{"compound": "Ba2WN3", "space_group": "P-1, #2", "method": "r2SCAN meta-GGA", "volume per atom [Å³ per atom]": 19.7}
{"compound": "BaNi2P2", "space_group": "Fddd", "method": "r2SCAN meta-GGA", "DOS at the Fermi level [per eV per atom]": 0.60}
{"compound": "MgNbNiIr", "space_group": "F-43m, #216", "method": "r2SCAN meta-GGA", "E_form [eV/atom]": -0.39}
{"compound": "SrPd2Al8", "space_group": "C2/m", "method": "r2SCAN meta-GGA", "DOS at the Fermi level [per eV per atom]": 0.26}